Simulation summary

Calculations on pre-perovskite PbTiO₃ (I4/m) (+2% uniaxial deformation along [110], cell otherwise fixed) with optB88-vdW yield a strain energy of 1.893 meV atom⁻¹ and a tension-positive uniaxial stress of 2.030 GPa.
With GGA-PBEsol, we obtain for GeSiO3 (Pm-3m) an E_f of -1.81 eV per atom.